Simulation summary

compound  space group  case  method  remark  result
monoclinic GaNi₂S₃(010) surface  No. 9  non-spin-polarized  DFT (PBEsol)  -  work function 5.45 eV
rhombohedral K₂MgC₂O₆  No. 166  -  optB86b-vdW  -  volume 12.0 Å^3/atom
monoclinic MgCa₂Li₄Si₂N₆  No. 12  -  r2SCAN meta-GGA  -  elastic shear modulus 90 GPa; E-modulus 212 GPa
tetragonal CdCuAgSiSe₄  No. 82  temperature: 600, bands: hse06, carriers: electrons, doping: 19  perturbation theory (r²SCAN)  -  ion-clamped dielectric constant passed to AMSET 7.8
Y2ZrO5  Cmcm  -  DD-r²SCANH with spin-orbit coupling  -  DD-r²SCANH direct–fundamental gap difference E_g,dir − E_g 0.09 eV
Ba2V2O7  P-1  -  r²SCAN+U  -  magnetization M 0.00 μB per atom
Cu2Al2Se3S  C2  -  r2SCAN meta-GGA  -  r2SCAN Boltzmann-transport lattice thermal conductivity κ_l along the best-conducting direction at room temperature 6.01 W/(m·K)
tetragonal GaMnV₆  No. 123  -  r2SCAN meta-GGA  -  elastic shear modulus 56 GPa; E-modulus 149 GPa
La2Ru2Si2C  C2/m  gap: HSE06  an index that was given by hand  with an index that was given by hand  two-pitch best-focus delta of the mask 8.8 nm; thickness giving an optical density (OD) of 3 at a wavelength of 193 nm 58 nm; photomask dense-line image contrast 94.5 %; film refractive index at 193 nm 1.45; extinction coefficient k of the film at 193 nm 1.90
MgNi4O8  R-3m  temperature: 300  Boltzmann equation in r²SCAN+U  without scattering by spins  mean phonon thermal conductivity κ_ph at room temperature calculated using r2SCAN with a Hubbard U correction 31.4 W/(m·K); minimum over directions of the lattice thermal conductivity κ_l at room temperature from Boltzmann transport using r2SCAN with a Hubbard U correction 15.13 W/(m·K); κ_lat anisotropy ratio (max/min) at room temperature from BTE calculations using r2SCAN with a Hubbard U correction 2.61
monoclinic GdCN₂Cl  No. 11  -  r2SCAN meta-GGA  -  density ρ 5.29 g/cm³; formation energy ΔE_cp relative to the most competing phases -17 meV/atom; cohesive energy 5.87 eV/atom
orthorhombic GaAuCa  No. 62  -  the Boltzmann equation for a metal (on r²SCAN's electron-phonon coupling, with PBEsol's spin-orbit correction)  -  r2SCAN electron mean free path at room temperature, including any spin-orbit correction 6.1 nm; resistivity due to electron-phonon scattering at room temperature 38.92 μΩ·cm; r2SCAN resistivity of a square wire of width 8 nm at room temperature, including any spin-orbit correction 44.0 μΩ·cm; r2SCAN Drude scattering time τ of electrons at room temperature, including any SOC correction 9.5 fs; resistivity along the most resistive direction divided by that along the least resistive (r²SCAN, any spin-orbit correction included) 2.06; phonon-limited resistivity at room temperature along the most conductive direction (r2SCAN, with any spin-orbit correction) 28.66 μΩ·cm
Tb2Rh6Si  Fm-3m  (110) surface  r2SCAN meta-GGA  -  γ_surf 1.94 J m⁻²
Sr2N  R-3m  -  r2SCAN meta-GGA  -  r2SCAN λ⟨ω²⟩ with spin-orbit correction where applied 61 meV²; r2SCAN logarithmically averaged phonon energy ħω_log, with the spin-orbit coupling correction if any 20.5 meV
Ti8ON7  Fm-3m  -  phonons alone in r²SCAN, at 300 K  -  r2SCAN electron mean free path at room temperature, including any spin-orbit correction 4.0 nm; phonon-limited electrical resistivity at room temperature (r2SCAN, including any spin-orbit correction) 31.88 μΩ·cm
triclinic InRhCa₄  No. 2  spin-orbit: if heavy  isotropic Eliashberg theory in r²SCAN  -  r2SCAN superconducting transition temperature from isotropic Eliashberg theory including any spin-orbit correction 0.0 K